With Stillinger-Weber (force field), we obtain for ordered Cd0.8Hg0.2S0.4Se0.6 (Cm) a volume of 27 Å³/atom.
With GGA-PBEsol, we obtain for substitutional Hg on the Ag site in stannite CdAg2GeSe4 (I-42m) (1 out of 8) a substitution energy of 0.3 eV.
Calculations on a neutral S vacancy (site 4 of 4) in Pb7S4Se3 (P1) (supercell size: 28 atoms) with GGA-PBEsol (remark: doubtful: the cell, or its vacuum, may be too small for this result) yield a mean outward shift of the defect site's first shell of neighbours of -0.012 Å.
With DD-RSH-CAM, we obtain for Al2MgGeN4 (I-42m) a calculated widest gap near the Fermi level of 5.511 eV and a calculated gap between filled and empty levels of 5.511 eV.
Calculations on Ru substituting for Co in LaCoC2 (Amm2) (1 in 8) with HISS yield a density of states within about 0.4 eV of the Fermi level of 0.138 states/eV per atom.
With rev-vdW-DF2, we obtain for substitutional Ga on the Sb site in Bi2Sr4Sb (I-42d) (1 out of 4) a density of states within about 0.4 eV of the Fermi level of 0.316 states/eV per atom.
Calculations on GaMnMoC(11-20) surface (P-3m1) (5.9 Å thick film) with r2SCAN meta-GGA yield a surface energy of 2.1 J/m2.
Calculations on GaAlNAs (Pmn21) with r2SCAN meta-GGA yield a lattice constant a of 3.518 Å, a lattice constant b of 7.297 Å and a lattice constant c of 4.863 Å.
Calculations on SnZnPb2Te4 (P4/mmm) with rMS-RPBEl (remark: doubtful) yield a density of states within about 0.4 eV of the Fermi level of 0.249 states/eV per atom.
With DFT-LDA, we obtain for substitutional Ge on the Ga site in Ga2InMg9 (P4/mmm) (1 out of 8) (remark: doubtful: it includes the strain energy of another functional's geometry) a substitution energy of 0.0 eV.
With DFT-LDA, we obtain for ordered GaP0.25Sb0.75 (P-43m) a formation energy of -0.2 eV/atom.
With r2SCAN meta-GGA, we obtain for neutral antisite Al on the In sublattice (site 1 of 2) in ordered In0.75Al0.25As (R-3m) (32-site supercell, all Δμ = 0 relative to the elemental phases) a formation energy of 0.0 eV.